## LaHBrI in #160, at 1 GPa
rVV10 results
remark: without LO-TO splitting
maximum zone-center phonon frequency (no LO-TO splitting): 962 cm^-1